Calculated properties

compound  symmetry  system  functional  average volume per atom [Å³/atom]
CdHg3TeSe3  Cm  -  PET-OMat-S (machine-learned potential)  32.1
AlBNAs  Amm2  -  PET-OMat-S+D3(BJ) (machine-learned potential)  16.2
InCu2Pt  I-4m2  -  HSEsol+SOC  14.3
B20 AlPt  -  (111) plane strained biaxially by +1.6%  optPBE-vdW  15.2